Calculations on RhNi3Si2 [No. 26] with WC yield a N(E) within ~0.4 eV of EF of 0.326 states/eV per atom. Calculations on neutral Ta on the W site (Ta_{W}) (site 1 of 2) in TaW4N5 [No. 8] (30-atom cell) with HISS+SOC yield a N(E) within ~0.4 eV of EF of 0.366 states/eV per atom.